DFT results

Compound & Symmetry & Functional & Remark & Energy of mixing from AgAlSe2 and AgGaSe2 in the Pna21 structure [meV/atom] \\
\hline
triclinic GaAl₃Ag₄Se₈ & #1 & r²SCANh & doubtful: it includes the strain energy of another functional's geometry & 0.541 \\